Computed values

1. TiIrPdCu [F-43m]: SevenNet-l3i5 (machine-learned potential) G_VRH 30.06 GPa, modulus of elasticity (Hill average) 85.44 GPa, elastic stiffness constant C11 192.9 GPa, elastic stiffness constant C12 174.1 GPa, elastic stiffness constant C44 61.99 GPa, Poisson's ratio from the Hill-averaged bulk and shear moduli 0.421
2. K3Mg2ZnAs3O12 [C2]: MACE-MPA-0 (machine-learned potential) G_VRH 18.37 GPa, modulus of elasticity (Hill average) 48.76 GPa, highest zone-center phonon frequency of the computed cell 870.6 1/cm, energy of mixing ΔE_mix (reference states: KMgAsO4 and KZnAsO4, both in space group I-4) 0.300 meV per atom, Poisson's ratio from the Hill-averaged bulk and shear moduli 0.327, polycrystalline longitudinal sound velocity 5.042 km/s
3. tetragonal Cr2LaP2 [No. 139]: PET-OMat-S (machine-learned potential) G_VRH 54.24 GPa, modulus of elasticity (Hill average) 133.0 GPa, elastic stiffness constant C11 144.9 GPa, elastic stiffness constant C12 56.95 GPa, elastic stiffness constant C13 54.37 GPa, elastic stiffness constant C33 112.3 GPa
4. monoclinic ordered CdS0.75Te0.25 [No. 8]: PET-MAD-S 1.6 (machine-learned potential) G_VRH 14.40 GPa, modulus of elasticity (Hill average) 39.57 GPa, Poisson's ratio from the Hill-averaged bulk and shear moduli 0.374, polycrystalline longitudinal sound velocity 3.754 km/s, speed of sound (shear waves, polycrystal) 1.685 km/s, Θ_D (elastic) 187.3 K
5. triclinic Bi4Ga3AlS8 [No. 2]: MACE-MPA-0 (machine-learned potential) G_VRH 23.10 GPa, modulus of elasticity (Hill average) 62.80 GPa, highest zone-center phonon frequency of the computed cell 348.8 1/cm, energy of mixing ΔE_mix (reference states: AlBiS2 and GaBiS2, both in space group C2/c) -2.237 meV per atom, Poisson's ratio from the Hill-averaged bulk and shear moduli 0.359, polycrystalline longitudinal sound velocity 4.194 km/s
6. antifluorite dimagnesium carbide: DFT (PBEsol) G_VRH 82.69 GPa, modulus of elasticity (Hill average) 192.1 GPa, elastic stiffness constant C11 283.8 GPa, elastic stiffness constant C12 -0.11 GPa, elastic stiffness constant C44 56.67 GPa, Poisson's ratio from the Hill-averaged bulk and shear moduli 0.161
7. monoclinic Zn2AgPd8 [No. 12]: PET-OMAD-S (machine-learned potential) G_VRH 53.72 GPa, modulus of elasticity (Hill average) 145.9 GPa, Poisson's ratio from the Hill-averaged bulk and shear moduli 0.358, polycrystalline longitudinal sound velocity 4.618 km/s, speed of sound (shear waves, polycrystal) 2.172 km/s, Θ_D (elastic) 298.8 K
8. tetragonal InFeTi2 [No. 123]: SevenNet-0 (machine-learned potential) G_VRH 30.18 GPa, modulus of elasticity (Hill average) 83.91 GPa, elastic stiffness constant C11 188.6 GPa, elastic stiffness constant C12 125.3 GPa, elastic stiffness constant C13 97.57 GPa, elastic stiffness constant C33 147.7 GPa
9. monoclinic Ni2Co6PtIr [No. 6]: PET-OMat-S (machine-learned potential) G_VRH 105.0 GPa, modulus of elasticity (Hill average) 270.1 GPa, highest zone-center phonon frequency of the computed cell 265.6 1/cm, energy of mixing ΔE_mix (reference states: IrCo3Ni and PtCo3Ni, both in space group R3m) 8.235 meV per atom, Poisson's ratio from the Hill-averaged bulk and shear moduli 0.286, polycrystalline longitudinal sound velocity 5.430 km/s
10. monoclinic Mg3Sr2BaO6 [No. 5]: SevenNet-0 (machine-learned potential) G_VRH 36.87 GPa, modulus of elasticity (Hill average) 95.72 GPa, highest zone-center phonon frequency of the computed cell 607.4 1/cm, energy of mixing ΔE_mix (reference states: BaMgO2 and SrMgO2, both in space group P3121) 3.483 meV per atom, Poisson's ratio from the Hill-averaged bulk and shear moduli 0.298, polycrystalline longitudinal sound velocity 5.623 km/s
11. monoclinic In2Ag2Te3S [No. 5]: PET-MAD-S 1.6 (machine-learned potential) G_VRH 12.95 GPa, modulus of elasticity (Hill average) 35.20 GPa, highest zone-center phonon frequency of the computed cell 282.2 1/cm, energy of mixing ΔE_mix (reference states: AgInTe2 and AgInS2, both in space group I-42d) 13.79 meV per atom, Poisson's ratio from the Hill-averaged bulk and shear moduli 0.359, polycrystalline longitudinal sound velocity 3.216 km/s
12. trigonal Zn2Hg2S3Te [No. 156]: DFT (PBEsol) G_VRH 16.79 GPa, modulus of elasticity (Hill average) 45.92 GPa, elastic stiffness constant C11 77.50 GPa, elastic stiffness constant C12 45.40 GPa, elastic stiffness constant C13 42.98 GPa, elastic stiffness constant C33 108.7 GPa
13. rhombohedral PbZrCaSrO6 [No. 146]: DFT (PBEsol) G_VRH 61.83 GPa, modulus of elasticity (Hill average) 160.6 GPa, elastic stiffness constant C11 242.6 GPa, elastic stiffness constant C12 115.8 GPa, elastic stiffness constant C13 85.82 GPa, elastic stiffness constant C33 168.2 GPa
14. tetragonal W8Nb [No. 139]: PET-OMat-S (machine-learned potential) G_VRH 125.2 GPa, modulus of elasticity (Hill average) 326.8 GPa, elastic stiffness constant C11 470.7 GPa, elastic stiffness constant C12 182.2 GPa, elastic stiffness constant C13 182.8 GPa, elastic stiffness constant C33 471.6 GPa
15. tetragonal GaAlAg6Mg8 [No. 139]: SevenNet-l3i5 (machine-learned potential) G_VRH 11.16 GPa, modulus of elasticity (Hill average) 31.41 GPa, highest zone-center phonon frequency of the computed cell 246.0 1/cm, Poisson's ratio from the Hill-averaged bulk and shear moduli 0.407, polycrystalline longitudinal sound velocity 3.712 km/s, speed of sound (shear waves, polycrystal) 1.466 km/s
16. cubic Ru4Ti3Ta [No. 229]: SevenNet-0 (machine-learned potential) G_VRH 45.36 GPa, modulus of elasticity (Hill average) 127.5 GPa, highest zone-center phonon frequency of the computed cell 184.1 1/cm, energy of mixing ΔE_mix (reference states: TiRu and TaRu, both in space group Pm-3m) -10.56 meV per atom, Poisson's ratio from the Hill-averaged bulk and shear moduli 0.406, polycrystalline longitudinal sound velocity 5.331 km/s